With ωB97X-D3(BJ), we obtain for the association complex formed by RuF₅ and Al(C₂H₅)₃ in the gas phase before they exchange ligands to yield Ru(C₂H₅)F₄ and Al(C₂H₅)₂F (spin-3/2 state) a F-Al Mayer bond order (additional bond between the two reactants) of 0.46, a total Hirshfeld charge on the first reactant's atoms of -0.32 e and a net spin population on the first reactant's atoms of 2.00.